Calculations on PbCH5SBr3 (space group No. 6) with r²SCAN yield a n(Pb 6s) per atom summed over filled states of 2.0, a centre of gravity of the occupied Pb 6s states with respect to the top of the valence band of -7.13 eV, a n(Pb 6p) per atom summed over filled states of 1.4, a n(C 2p) per atom summed over filled states of 3.3, a n(H 1s) per atom summed over filled states of 0.6 and a centre of gravity of the occupied H 1s states with respect to the top of the valence band of -6.31 eV.
With r²SCAN, we obtain for PtBaF (space group No. 166) a n(Ba 5p) per atom summed over filled states of 6.0, a centre of gravity of the occupied Ba 5p states with respect to the top of the valence band of -12.88 eV, a n(Pt 5d) per atom summed over filled states of 9.2, a centre of gravity of the occupied Pt 5d states with respect to the top of the valence band of -2.36 eV, a n(F 2p) per atom summed over filled states of 5.7 and a centre of gravity of the occupied F 2p states with respect to the top of the valence band of -5.36 eV.
With r2SCAN+rVV10, we obtain for La6CrGe2Se14 (space group P1) a n(La 5d) per atom summed over filled states of 1.8, a n(La 4f) per atom summed over filled states of 0.2, a centre of gravity of the occupied La 4f states with respect to the top of the valence band of -2.44 eV, a n(Cr 3d) per atom summed over filled states of 4.7, a centre of gravity of the occupied Cr 3d states with respect to the top of the valence band of -2.01 eV and a n(Ge 4s) per atom summed over filled states of 1.3.
With r²SCAN, we obtain for ScSr2O3Cl (space group No. 129) a n(Sc 3d) per atom summed over filled states of 1.3, a centre of gravity of the occupied Sc 3d states with respect to the top of the valence band of -2.08 eV, a n(O 2p) per atom summed over filled states of 5.2, a centre of gravity of the occupied O 2p states with respect to the top of the valence band of -1.48 eV, a n(Cl 3p) per atom summed over filled states of 5.7 and a centre of gravity of the occupied Cl 3p states with respect to the top of the valence band of -2.86 eV.
Calculations on RhIrGe2 (space group P21/m) with r²SCAN yield a n(Rh 4d) per atom summed over filled states of 8.4, a DOS-weighted average of E − EF over occupied Rh 4d states of -2.66 eV, a n(Ir 5d) per atom summed over filled states of 8.1, a DOS-weighted average of E − EF over occupied Ir 5d states of -2.96 eV, a n(Ge 4s) per atom summed over filled states of 1.4 and a DOS-weighted average of E − EF over occupied Ge 4s states of -9.16 eV.
With r2SCAN+rVV10, we obtain for C3H3F3LiNO3S (space group No. 14) a n(H 1s) per atom summed over filled states of 0.6, a centre of gravity of the occupied H 1s states with respect to the top of the valence band of -4.02 eV, a n(S 3p) per atom summed over filled states of 1.4, a centre of gravity of the occupied S 3p states with respect to the top of the valence band of -5.57 eV, a n(F 2p) per atom summed over filled states of 5.1 and a centre of gravity of the occupied F 2p states with respect to the top of the valence band of -5.04 eV.
With r²SCAN, we obtain for Pd2CoSe4 (space group No. 12) a n(Co 3d) per atom summed over filled states of 7.8, a DOS-weighted average of E − EF over occupied Co 3d states of -1.78 eV, a n(Pd 4d) per atom summed over filled states of 8.9, a DOS-weighted average of E − EF over occupied Pd 4d states of -3.54 eV, a n(Se 4p) per atom summed over filled states of 4.4 and a DOS-weighted average of E − EF over occupied Se 4p states of -3.95 eV.
Calculations on TaAm3NaO6 (space group No. 167) with r²SCAN yield a n(Am 6d) per atom summed over filled states of 1.0, a centre of gravity of the occupied Am 6d states with respect to the top of the valence band of -5.35 eV, a n(Am 5f) per atom summed over filled states of 6.8, a centre of gravity of the occupied Am 5f states with respect to the top of the valence band of -0.41 eV, a n(Ta 5d) per atom summed over filled states of 2.5 and a centre of gravity of the occupied Ta 5d states with respect to the top of the valence band of -6.52 eV.
With r²SCAN, we obtain for Ga4Zn2Ta (space group No. 139) a n(Ta 5d) per atom summed over filled states of 4.6, a DOS-weighted average of E − EF over occupied Ta 5d states of -3.14 eV, a n(Zn 3d) per atom summed over filled states of 9.9, a DOS-weighted average of E − EF over occupied Zn 3d states of -8.19 eV, a n(Ga 4s) per atom summed over filled states of 1.1 and a DOS-weighted average of E − EF over occupied Ga 4s states of -7.27 eV.
With r²SCAN, we obtain for Nb6GaC4 (space group Cmcm) a n(Nb 4d) per atom summed over filled states of 4.0, a DOS-weighted average of E − EF over occupied Nb 4d states of -3.61 eV, a n(Ga 4s) per atom summed over filled states of 1.1, a DOS-weighted average of E − EF over occupied Ga 4s states of -7.37 eV, a n(Ga 4p) per atom summed over filled states of 2.3 and a DOS-weighted average of E − EF over occupied Ga 4p states of -3.01 eV.
With r²SCAN, we obtain for La3CuSn2 (space group Pnma) a n(Sn 5s) per atom summed over filled states of 1.4, a DOS-weighted average of E − EF over occupied Sn 5s states of -7.23 eV, a n(Sn 5p) per atom summed over filled states of 3.1 and a DOS-weighted average of E − EF over occupied Sn 5p states of -1.74 eV.
With r²SCAN, we obtain for Ba3CoC3N3 (space group No. 176) a n(N 2p) per atom summed over filled states of 4.0 and a centre of gravity of the occupied N 2p states with respect to the top of the valence band of -5.13 eV.
With r2SCAN+rVV10, we obtain for CsAgS4 (space group P212121) a n(Cs 5p) per atom summed over filled states of 6.0, a centre of gravity of the occupied Cs 5p states with respect to the top of the valence band of -8.13 eV, a n(Ag 4d) per atom summed over filled states of 9.8, a centre of gravity of the occupied Ag 4d states with respect to the top of the valence band of -3.38 eV, a n(S 3p) per atom summed over filled states of 4.4 and a centre of gravity of the occupied S 3p states with respect to the top of the valence band of -3.43 eV.
Calculations on Ag3Mg2Ca (space group No. 123) with r²SCAN yield a n(Ag 4d) per atom summed over filled states of 9.9 and a DOS-weighted average of E − EF over occupied Ag 4d states of -5.21 eV.
With r²SCAN, we obtain for Y2TiGaN (space group P4/mmm) a n(Ga 4p) per atom summed over filled states of 2.5, a DOS-weighted average of E − EF over occupied Ga 4p states of -1.76 eV, a n(N 2p) per atom summed over filled states of 4.2 and a DOS-weighted average of E − EF over occupied N 2p states of -4.36 eV.
With r²SCAN, we obtain for InPdBaSi2 (space group No. 107) a n(In 5p) per atom summed over filled states of 2.2, a DOS-weighted average of E − EF over occupied In 5p states of -3.17 eV, a n(Si 3p) per atom summed over filled states of 2.9 and a DOS-weighted average of E − EF over occupied Si 3p states of -2.81 eV.
With r2SCAN+rVV10, we obtain for C10H10Cl2N2OS (space group No. 2) a n(C 2p) per atom summed over filled states of 2.7, a centre of gravity of the occupied C 2p states with respect to the top of the valence band of -5.39 eV, a n(H 1s) per atom summed over filled states of 0.6, a centre of gravity of the occupied H 1s states with respect to the top of the valence band of -6.32 eV, a n(O 2p) per atom summed over filled states of 4.6 and a centre of gravity of the occupied O 2p states with respect to the top of the valence band of -4.07 eV.
With r²SCAN, we obtain for PtCo3V2 (space group No. 65) a n(V 3d) per atom summed over filled states of 3.9, a DOS-weighted average of E − EF over occupied V 3d states of -2.17 eV, a n(Co 3d) per atom summed over filled states of 7.8, a DOS-weighted average of E − EF over occupied Co 3d states of -2.41 eV, a n(Pt 5d) per atom summed over filled states of 8.9 and a DOS-weighted average of E − EF over occupied Pt 5d states of -4.50 eV.
With r2SCAN+rVV10, we obtain for NdNaSe2 (space group No. 166) a n(Nd 5d) per atom summed over filled states of 1.8, a n(Se 4p) per atom summed over filled states of 4.9 and a centre of gravity of the occupied Se 4p states with respect to the top of the valence band of -1.45 eV.
Calculations on Sc4IrGa12 (space group Im-3m) with r²SCAN yield a n(Sc 3d) per atom summed over filled states of 2.0, a DOS-weighted average of E − EF over occupied Sc 3d states of -2.13 eV, a n(Ir 5d) per atom summed over filled states of 8.1, a DOS-weighted average of E − EF over occupied Ir 5d states of -3.16 eV, a n(Ga 4s) per atom summed over filled states of 1.1 and a DOS-weighted average of E − EF over occupied Ga 4s states of -6.56 eV.
Calculations on In2Ag2Se3S (space group No. 5) with r2SCAN+rVV10 yield a n(Ag 4d) per atom summed over filled states of 9.8, a centre of gravity of the occupied Ag 4d states with respect to the top of the valence band of -3.18 eV, a n(In 5s) per atom summed over filled states of 1.0, a centre of gravity of the occupied In 5s states with respect to the top of the valence band of -6.38 eV, a n(In 5p) per atom summed over filled states of 1.6 and a n(Se 4p) per atom summed over filled states of 4.6.
With r²SCAN, we obtain for IrRh3Y2Ge4 (space group No. 115) a n(Y 4d) per atom summed over filled states of 2.0, a DOS-weighted average of E − EF over occupied Y 4d states of -2.93 eV, a n(Rh 4d) per atom summed over filled states of 8.4, a DOS-weighted average of E − EF over occupied Rh 4d states of -3.21 eV, a n(Ir 5d) per atom summed over filled states of 8.1 and a DOS-weighted average of E − EF over occupied Ir 5d states of -3.47 eV.
Calculations on Tl2ThTe3 (space group C2/m) with r2SCAN+rVV10 yield a n(Tl 6s) per atom summed over filled states of 1.9, a centre of gravity of the occupied Tl 6s states with respect to the top of the valence band of -4.70 eV, a n(Tl 6p) per atom summed over filled states of 1.1, a n(Th 6d) per atom summed over filled states of 2.4, a n(Th 5f) per atom summed over filled states of 0.6 and a centre of gravity of the occupied Th 5f states with respect to the top of the valence band of -1.32 eV.
With r²SCAN, we obtain for YMgPtAg (space group F-43m) a n(Y 4d) per atom summed over filled states of 2.4, a DOS-weighted average of E − EF over occupied Y 4d states of -2.59 eV, a n(Pt 5d) per atom summed over filled states of 9.2, a DOS-weighted average of E − EF over occupied Pt 5d states of -3.15 eV, a n(Ag 4d) per atom summed over filled states of 9.8 and a DOS-weighted average of E − EF over occupied Ag 4d states of -5.45 eV.